DFT results

At the r2SCAN level, HfPdPt6 in P4/mmm (remark: metallic, and in good metals electrons carry most of the heat) shows a K/μ of 2.81, a longitudinal sound velocity of 4.35 km s⁻¹, a vt of 2.14 km s⁻¹, an average elastic wave velocity vm of 2.40 km s⁻¹, a Debye temperature of 286 K and a κ_min of 0.77 W m-1 K-1.
According to HSE06, Cr2Se6TaTl2 in C2/m has a theoretical VBM–CBM gap of 0.3 eV.